- beta-SiC, iodine-for-carbon substitution (IC), [defect] = 1×10²⁰ cm⁻³, q = +3, ignoring scattering from mobile carriers: HSE06 (partly with r2SCAN force constants) + T-matrix and Boltzmann transport (remark: the same calculation in r2SCAN missed its lab check on dopants that give free carriers; the defect's scattering is probably a little low; may not be converged in the phonon mesh; from a small supercell, whose images affect the defect strongly) lattice thermal conductivity κL at 300 K including only the force-constant perturbation of the defect 303 W/(m·K)